{"formula": "Co3Tc", "sg": "Pm-3m", "xc": "MACE-MPA-0 (machine-learned potential)", "mean atomic volume [Å^3/atom]": 11.6}
{"formula": "AlGaP2", "sg": "Pmmn", "case": "(001) facet, film 14.4 angstroms in thickness", "xc": "DFT-LDA", "DOS within ~0.2 eV of E_F [states/eV per atom]": 0.374}
{"formula": "Ag2CO3", "sg": "P21/m", "case": "(001) surface, 9.8 Å film", "xc": "r2SCAN+D3(BJ)", "E_vac − E_VBM [eV]": 6.40}
{"formula": "Al4In7GaN12", "sg": "P3m1", "case": "neutral Al monovacancy (VAl) (site 1 of 2), 24-atom supercell", "xc": "DFT-LDA", "computed largest energy gap near the Fermi level [eV]": 0.247, "computed occupied-unoccupied gap [eV]": 0.000}